With r2SCAN meta-GGA, we obtain for a Ga atom (bonded to 4 O at 1.82 to 1.93 Å) in a-InGaZnO$_4$ (cooling rate 3 K/ps) (quenched sample no. 2, free of defects) (remark: such values missed their lab check; a learned potential made the glass) a quadrupole coupling C_Q of ⁷¹Ga of 15.6 MHz and a field-gradient asymmetry η of 0.48.